Computed values

According to HSEsol, the Ag2ClBr(110) surface [I-42d, #122] (t_film = 8.5 Å) (remark: doubtful: it includes the strain energy of another functional's geometry) has a surface formation energy of 0.14 J/m².
At the DFT-LDA level, the (101) surface of Hf4FeSi [P4/mcc] (4.1 Å film) (remark: doubtful: it includes the strain energy of another functional's geometry) shows a surface formation energy of 2.37 J/m².